Simulation summary

| compound | symmetry | case | theory | minimum optical phonon frequency ω_min at the Γ point (imaginary modes negative) [cm^-1] |
|---|---|---|---|---|
| C1 Li4 Sr1 Te1 | R3m | at 6 GPa | PBE | 81.16 |
| B1 ZrN | - | +3% biaxial strain in the (001) plane | PET-OMAD-S (machine-learned potential) | 422.8 |
| As1 In2 P1 | P-4m2 | - | PET-OMat-S (machine-learned potential) | 59.31 |
| WC-type NbN | P-6m2 | +3% uniaxial strain along [1-100] | PBEsol | 509.7 |